First-principles data

1. L21 VRu$_2$Si, at 2.5 GPa: GGA-PBEsol (remark: not the ground state) average volume per atom 12.5 Å3/atom
2. Mg$_3$Rh$_2$Au [Cmmm, No. 65], on the lattice of Mg3Rh2Ni: OFR2 D(E) averaged from about 0.2 eV below to about 0.2 eV above E$_F$ 0.221 states/eV per atom